{"formula": "InGaZnO4 (amorphous, low density, 5.53 g/cm³)", "case": "In atom (bonded to 6 O at 2.05 to 2.37 Å), defect-free, quenched sample 7", "xc": "r2SCAN with semicore states", "remark": "such values missed their lab check, which had only other elements; a learned potential made the glass", "quadrupole coupling constant C_Q of ¹¹⁵In [MHz]": 251}
{"formula": "amorphous indium gallium zinc oxide with an atomic ratio of In:Ga:Zn = 3:1:2", "case": "In atom (bonded to 6 O at 2.09 to 2.63 Å), defect-free, quenched sample 4", "xc": "DFT (r2SCAN)", "remark": "such values missed their lab check, which had only other elements; a learned potential made the glass", "quadrupole coupling constant C_Q of ¹¹⁵In [MHz]": 295, "quadrupolar asymmetry parameter ηQ": 0.79}
{"formula": "amorphous In-Ga oxide (In:Ga = 3:1)", "case": "In atom (bonded to 4 O; to 5 O without the defect; 2.47 Å from the defect) at an O vacancy (charge +2; the missing O was bonded to 2 In and 1 Ga; nearest metals In at 2.5 Å, In at 2.6 Å, Ga at 2.9 Å, Ga at 3.1 Å and In at 3.5 Å)", "xc": "DFT (r2SCAN)", "remark": "such values missed their lab check, which had only other elements; a learned potential made the glass", "quadrupole coupling constant C_Q of ¹¹⁵In [MHz]": -266, "quadrupolar asymmetry parameter ηQ": 0.78}
{"formula": "amorphous In-Ga-Zn oxide (In:Ga:Zn = 2:1:2)", "case": "In atom (bonded to 5 O; 2.64 Å from the defect) at interstitial H (charge +1; as a hydroxyl; nearest metals Zn at 2.5 Å, Zn at 2.5 Å, Zn at 2.5 Å, In at 2.6 Å and In at 2.7 Å)", "xc": "HSE06 on r2SCAN geometries", "remark": "such values missed their lab check, which had only other elements; a learned potential made the glass; the structure isn't a minimum in HSE06", "quadrupole coupling constant C_Q of ¹¹⁵In [MHz]": 263}
{"formula": "amorphous indium gallium zinc oxide with an atomic ratio of In:Ga:Zn = 1:3:2", "case": "In atom (bonded to 5 O; 2.27 Å from the defect) at an O vacancy (charge +2; the missing O was bonded to 1 In and 2 Ga; nearest metals Ga at 2.3 Å, In at 2.3 Å, Ga at 2.8 Å, Ga at 3.2 Å and Ga at 3.2 Å)", "xc": "LAK on r2SCAN geometries", "remark": "such values missed their lab check, which had only other elements; a learned potential made the glass", "quadrupole coupling constant C_Q of ¹¹⁵In [MHz]": -159}
{"formula": "amorphous indium gallium zinc oxide with an atomic ratio of In:Ga:Zn = 1:1:2", "case": "In atom (bonded to 5 O; 3.43 Å from the defect) at an O vacancy (charge 0; the missing O was bonded to 1 In and 2 Zn; nearest metals In at 1.8 Å, Zn at 1.8 Å, Zn at 2.2 Å, Zn at 2.8 Å and In at 3.4 Å)", "xc": "DFT (r2SCAN)", "remark": "such values missed their lab check, which had only other elements; a learned potential made the glass", "quadrupole coupling constant C_Q of ¹¹⁵In [MHz]": 335, "quadrupolar asymmetry parameter ηQ": 0.44}
{"formula": "amorphous indium gallium zinc oxide with an atomic ratio of In:Ga:Zn = 4:1:1", "case": "In atom (bonded to 6 O at 2.06 to 2.54 Å), defect-free, quenched sample 1", "xc": "r2SCAN with semicore states", "remark": "such values missed their lab check, which had only other elements; a learned potential made the glass", "quadrupole coupling constant C_Q of ¹¹⁵In [MHz]": -209}
{"formula": "amorphous In-Ga-Zn oxide (In:Ga:Zn = 4:2:3)", "case": "In atom (bonded to 5 O at 2.08 to 2.21 Å), defect-free, quenched sample 5", "xc": "LAK on r2SCAN geometries", "remark": "such values missed their lab check, which had only other elements; a learned potential made the glass", "quadrupole coupling constant C_Q of ¹¹⁵In [MHz]": -204}